transition state of the gas-phase protolysis Ir(MeCp)(chd) + HBr → Ir(chd)Br + MeCpH, singlet path; MeCpH: 1-methylcyclopentadiene, chd: 1,3-cyclohexadiene | ωB97X-D3(BJ) | Ir-C distance (breaking bond) 2.21 Å | Ir-C Mayer bond order (breaking bond) 1.82 | H-Br distance (breaking bond) 2.26 Å | H-Br Mayer bond order (breaking bond) 0.20 | Ir-Br distance (forming bond) 3.65 Å | Ir-Br Mayer bond order (forming bond) 0.14
LiF (bulk) (space group Fm-3m), etch reaction LiF(s) + CH3SH(g) → Li(SCH3)(g) + HF(g) | RPBE//r2SCAN+rVV10 (remark: only r2SCAN+rVV10 has a lab check's verdict) | overall reaction energy per atom removed 3.14 eV
GaN(0001) with 0.75 ML Cl (three per four top-layer Ga atoms), one impact of a neutral 25 eV Ar atom, θ = 0°, impact point 0.1 Å from the topmost atom, Cl, trajectory 0.13 Å from Cl sitting 2.1 Å above the top and 0.40 Å from top-level Ga, T = 0 K | r2SCAN molecular dynamics (remark: not checked against measurements; the total energy wasn't well conserved; one trajectory, not a mean) | kinetic energy of the reflected Ar 2.32 eV | share of its energy that the reflected Ar keeps 9.3 %
otherwise hydrogen-terminated Si(110) surface, band of the rock of GeH3 bonded to Ge (mixed with the motion of the slab's own bonds; one mode per cell) at the reacting site after the step Ge2H6(g) → Ge2H5* + H* (at two bonded surface atoms (bare Si and bare Si)), slab model with a cell area of 1.3 nm² | r2SCAN+rVV10 (remark: the product may have lower forms) | share of the named motion in the band 64 %
the reactant complex of the gas-phase abstraction Ti(CH3CH(CH3)O)4 + H → Ti(CH3CH(CH2)O)(CH3CH(CH3)O)3 + H2, doublet | r2SCAN-D4//ωB97X-D3(BJ) (remark: not checked against measurements) | enthalpy at 298 K relative to the separated reactants -3.7 kJ/mol
orthorhombic rhodium silicide (RhSi) (space group Pnma, orthorhombic), one Br atom captured by the Si monovacancy, Br adjacent to 6 Rh and 4 Si, including the cost of creating the vacancy, HBr as Br source with H2 as by-product, elemental reservoir for the removed Si | r2SCAN (remark: not checked against measurements) | solution energy (without zero-point energy) 3.90 eV | solution energy (with zero-point energy) 3.90 eV
amorphous indium gallium zinc oxide with an atomic ratio of In:Ga:Zn = 10:1:1, O atom (of those within 4 Å) whose 1s level changes most at an O vacancy (charge +2) | HSE06 ΔSCF on r2SCAN geometries (remark: not checked against measurements; a learned potential made the glass; without the cell's charged background, about 0.2 eV higher per unit of positive charge; some sites aren't minima in HSE06; some sites include a lasting rearrangement of the glass) | core-level O 1s binding-energy shift (relative to its element's mean in the defect-free film, mean over 33 sites) 0.29 eV | core-level O 1s binding-energy shift (relative to its element's mean in the defect-free film, lowest of 33 sites) -1.12 eV | core-level O 1s binding-energy shift (relative to its element's mean in the defect-free film, highest of 33 sites) 1.19 eV | core-level O 1s binding-energy shift (relative to its element's mean in the defect-free film, mean over the 3 sites where it's bonded to 2 In, 1 Ga and 1 Zn) 0.44 eV | core-level O 1s binding-energy shift (relative to its element's mean in the defect-free film, mean over the 6 sites where it's bonded to 3 In) 0.11 eV | core-level O 1s binding-energy shift (relative to its element's mean in the defect-free film, mean over the 8 sites where it's bonded to 3 In and 1 Zn) 0.36 eV
zinc-blende AlAs (space group F-43m, cubic), molybdenum-for-aluminum substitution (Mo_Al) | DD-RSH-CAM | distance from the Mo atom to its nearest neighbour, As (charge +1) 2.46 Å | displacement of the Mo atom from the lattice site (charge +1) 0.09 Å | distance from the Mo atom to its nearest neighbour, As (charge 0) 2.50 Å | displacement of the Mo atom from the lattice site (charge 0) 0.06 Å | distance from the Mo atom to its nearest neighbour, As (charge -1) 2.53 Å | displacement of the Mo atom from the lattice site (charge -1) 0.00 Å
ZrN (space group Fm-3m), B migration by the interstitial mechanism, at rest B takes a site of N and pushes that atom out, under 1 bar each of B2H6 and H2, as if the solution stayed dilute and no compound formed | r2SCAN + harmonic transition-state theory (remark: not checked against measurements) | log10 of the permeability in atoms/(m s) (100 °C) -54.9 | log10 of the permeability in atoms/(m s) (400 °C) -18.0 | log10 of the permeability in atoms/(m s) (800 °C) -0.8
elementary step HCOOH* → CHOH* + O* on CH2CHCHCH2-covered Ru(0001) with 2.0 preadsorbed CH2CHCHCH2 per nm², periodic surface cell of 1.02 square nanometres | optB88-vdW//rev-vdW-DF2 (remark: not checked against measurements; an adsorbed state may be short-lived) | reaction energy (each species adsorbed separately) -0.30 eV
intermediate of the gas-phase silylation Rh(hfac)(CO)2 + SiHCl3 → Rh(SiCl3)(CO)2 + Hhfac, singlet, whose only reacting bonds are the old Rh-O and the new Rh-Si; Hhfac: hexafluoroacetylacetone (enol), hfac: hexafluoroacetylacetonate | ωB97X-D3(BJ) | H-O distance (bond that the reaction forms) 2.56 Å | H-O Mayer bond order (bond that the reaction forms) 0.00
hafnium zirconium oxide (HfZrO4) (space group Pc, monoclinic), nitrogen-for-oxygen substitution (N_O), polar ortho. phase, Hf and Zr (001) planes stacked alternately, O site of coordination number 3, net charge +2, C1 defect symmetry | RPBE at r2SCAN's lattice | bond length N-O (at the defect) 1.407 Å
the reaction Al(iPr-amd)Cl2* → Al(iPr-amd)Cl* + Cl* on Al/Cu-terminated θ-CuAl2(101), iPr-amd: N,N'-diisopropylacetamidinate | rev-vdW-DF2 (remark: this method missed its lab check) | activation barrier from the adsorbed reactant 0.10 eV | energy of the transition state relative to the gas-phase reactant -1.03 eV
amorphous indium gallium zinc oxide with an atomic ratio of In:Ga:Zn = 3:1:1, Ga atom (bonded to 5 O at 1.83 to 2.06 Å), quenched sample no. 5, free of defects | r2SCAN with semicore states (remark: such values missed their lab check; a learned potential made the glass) | quadrupole coupling C_Q of ⁷¹Ga 22.9 MHz
monoclinic ZrO2 (space group P21/c), Ru on Zr's site, charge +1, spin 3/2, about C1 symmetry, nucleus: O with 1 Ru at 1.93 Å and 2 Zr at 2.12 Å, 1.93 Å from the atom with the most spin | r2SCAN on HSE06 geometries (remark: in a test radical the isotropic part was over 25% off the all-electron value) | isotropic ¹⁷O hyperfine coupling a -5.61 MHz | axial ¹⁷O hyperfine coupling b (A∥ = a + 2b) -4.16 MHz
Si0.5Ge0.5(100)-(2×1) with one H per dimer atom plus 13.1 additional O per nm², recoil ejection of OH from the surface, single 7.268 eV recoil event, entire OH fragment knocked perpendicularly away from the surface, initially held by 1 O–Si bond with its O atom 0.26 Å lower than the highest atom, lateral cell area 1.22 nm², 0 K | r2SCAN molecular dynamics | rise of the OH (at 6.23 fs) 0.53 Å | rise of the OH (at 13.83 fs) 1.05 Å | rise of the OH (at 22.8 fs) 1.52 Å | rise of the OH (at 34.8 fs) 2.01 Å | rise of the OH (at 49.8 fs) 2.52 Å | rise of the OH (at 66.3 fs) 3.04 Å
reaction IrO(EtCp)* → IrO* + (EtCp)* on Ir(100) | harmonic transition-state theory on RPBE//rev-vdW-DF2 (remark: an adsorbate's ring lies on the surface, and has nearly left its metal) | log10 of the forward rate constant in s⁻¹ (200 °C) 11.2 | log10 of the forward rate constant in s⁻¹ (300 °C) 11.6 | log10 of the forward rate constant in s⁻¹ (400 °C) 12.0
product complex of the gas-phase reaction Hf(CH3)2Cp2 + SiH(NH2)3 → HfH(CH3)2Cp + Si(NH2)3(cyclo[CHCHCHCHCH]), singlet; second reactant: a molecular model of a hydride on nitride; surface modeled: silicon nitride | ωB97X-D3(BJ) | entropy at 298 K and 1 bar relative to the separated reactants -181.3 J/(mol K) | Hf-Si distance (additional bond between the two reactants) 3.07 Å | Hf-Si Mayer bond order (additional bond between the two reactants) 0.16 | Hf-N distance (shorter additional bond between the two reactants) 2.43 Å | Hf-N Mayer bond order (shorter additional bond between the two reactants) 0.34 | Hf-N distance (longer additional bond between the two reactants) 2.49 Å
[Ba(HO2)(OH)(H2O)6]⁰(aq), distorted square antiprismatic, singlet, ligand bound by 1 OH, protonated at coordinated O; ligand, in any protonation state: peroxide | B3LYP-D4/C-PCM with no outer waters | bond length from Ba to the ligand's OH 2.878 Å | bond length from Ba to hydroxide 2.619 Å | shortest bond length from Ba to water 2.792 Å | longest bond length from Ba to water 2.945 Å
In2O3:Se (Ia-3, [Se] = 9.5×10²⁰ cm⁻³, 3.12% of In sites), periodic supercell, dopant charge state q = 0, site next to 6 O, undoped r2SCAN cell parameters, site point group 1, SOC not included | LAK on r2SCAN geometries (remark: not checked against measurements; another form is close in energy, and other methods may prefer it) | band velocity relative to the undoped band's (corrected for the array's band folding, at the Fermi surface) 0.94 | spectral weight kept by the unfolded band (at the Fermi surface) 90 % | share of the band on Se (at the Fermi surface) 1.5 % | share of the band on the replaced atom before doping (at the Fermi surface) 1.7 %
O vacancy near the interface of monoclinic ZrO2(001) on amorphous SiO2, 2-coordinated site (all Si) in amorphous SiO2, 3.5 Å away from interface 2 | HSE06 (remark: one site in one model; this method missed its lab check) | isotropic Si-29 hyperfine coupling of the atom with the most spin (charge state +1) -413.9 MHz
cubic cadmium telluride (CdTe) (space group F-43m, cubic), triaxial tension, σ1 = σ2 = σ3 | r2SCAN (remark: not checked against measurements; approximate; only a few wavevectors were tested) | true stress at the first instability (an elastic one) 6.10 GPa | engineering mean linear strain at the first instability 11.4 %
β-Si3N4(0001) (NH2: 6.0 nm⁻², NH: 6.0 nm⁻²), band of the rock of NH2 bonded to Si (mixed with the Si-N stretch of NH2 bonded to Si; the higher in wavenumber of 2 such; 4 modes per cell) at the reacting site after the step N-MoF5* + NH3 → N-MoF4(NH2)* + HF (earlier: MoF6 binds at N-H and loses F as HF; one surface proton had also moved), slab model with a cell area of 1.5 nm² | PBEsol (remark: not checked against measurements; the product may have lower forms; less sure, as it couples to atoms that were held) | infrared intensity (per cell, field normal to the surface) 30 km/mol
Cl on O's site in amorphous In-Ga oxide (In:Ga = 1:2), at an O site originally bonded to Ga at 1.83 Å, In at 2.06 Å, In at 2.15 Å | HSE06 (relaxed in HSE06) (remark: a learned potential made the glass; not checked against measurements; one site in one model) | Fermi level, counted upwards from the conduction band minimum, at which the ion takes two electrons and parts into a neutral O vacancy and a distant ion (charge +1) 0.26 eV
O_i near the o-Hf0.5Zr0.5O2(100)/a-SiO2 interface, 0.1 Å into the orthorhombic Hf0.5Zr0.5O2 from interface 1, bonded to 2 Hf + 1 Zr at charge +1, bonded to 1 Hf + 1 Si + 1 Zr at charge -2, Fermi level at the VBM of orthorhombic Hf0.5Zr0.5O2, against O2 molecules | HISS (remark: one site in one model; the defect moves or rebonds away from this site; not checked against measurements) | formation energy (charge +1) -1.38 eV | formation energy (charge 0) 0.97 eV | formation energy (charge -1) 4.28 eV | formation energy (charge -2) 6.44 eV
zinc-blende ZnS (space group F-43m), Cr on Zn's site, net spin 3 μB at charge +1 and 4 μB at charge 0 | HSE06 (remark: such values missed their lab check) | emission width at 0 K (electron capture at charge +1) 0.26 eV | emission width at 0 K (hole capture at charge 0) 0.25 eV
InP(110) clean surface, neutral N atom on P's site, 1.47 nm² simulation cell | HSE06-D3(BJ)//r2SCAN+rVV10 (remark: r2SCAN+rVV10 missed its lab check) | segregation energy from the sixth atomic layer to the top atomic layer (negative if favourable) -0.07 eV | segregation energy from the sixth atomic layer to the second atomic layer (negative if favourable) -0.20 eV | segregation energy from the sixth atomic layer to the third atomic layer (negative if favourable) 0.09 eV | segregation energy from the sixth atomic layer to the fourth atomic layer (negative if favourable) -0.02 eV
zinc-blende GaAs (space group F-43m), vacancy of Ga next to interstitial H, in its lowest form at each charge | HSE06 (remark: the spin is unsure) | lowest principal value of the elastic dipole (positive if it expands the crystal) (charge 0) -3.9 eV | middle principal value of the elastic dipole (positive if it expands the crystal) (charge 0) -3.9 eV | highest principal value of the elastic dipole (positive if it expands the crystal) (charge 0) 1.2 eV
HfO2(001) (monoclinic, aminated, 3.8 bridging NH2 + 3.8 bridging OH per nm²), F atom (bonded to Si; accepting an H bond from N) of intact adsorbed SiF4, adsorbed at an areal density of 0.95/nm² | HSE06 ΔSCF on r2SCAN+rVV10 geometries (remark: its lab check passed, but had no case like this; the surface is metastable, as it has a lower form) | core-level F 1s binding energy (from the vacuum level of the adsorbate-free surface, calibrated to one measured line) 690.78 eV
wurtzite ZnO(10-10) fluorinated to 11.9 F/nm², C atom (bonded to 3 H and O) of intact adsorbed MeOH, adsorbed at an areal density of 0.75/nm² | PBEsol ΔSCF on r2SCAN+rVV10 geometries (remark: its lab check passed, but had no case like this; the surface is metastable, as it has a lower form) | core-level C 1s binding energy (from the vacuum level of the adsorbate-free surface, calibrated to one measured line) 292.34 eV
Re single atom on a free-standing 1H-WSe2 monolayer with a single O-for-Se substitution in the top Se layer, where the adatom comes to rest after approaching the upper face | r2SCAN+rVV10 (remark: this method missed its lab check) | height above the sheet's mid-plane 1.65 Å
hydroxylated α-cristobalite SiO2(101) (single silanols, 4.9 OH/nm²), band of the Si-O stretch of O bonded to Si and Y (the lower in wavenumber of 2 such; one mode per cell) at the reacting site after the step Y-O-H* + HfCl4 → Y-O-HfCl3* + HCl (earlier: YCp3 binds at O-H and loses Cp as CpH, then H2O replaces the grafted group's Cp with OH, releasing CpH (twice)), slab model with a cell area of 1.6 nm² | r2SCAN+rVV10 (remark: not checked against measurements; one OH had gained or lost an atom beforehand, which the equation doesn't show; the product may have lower forms) | infrared intensity (per cell, field normal to the surface) 0.2 km/mol